Calculated properties

Mg5S4Te (I-4m2); DFT (r2SCAN) (remark: without LO-TO splitting); highest optical phonon frequency at Γ: 390 cm-1
Cd5MgS4Se2 (Pmm2); PET-OMAD-S (machine-learned potential); cell volume per atom: 25.5 A^3/atom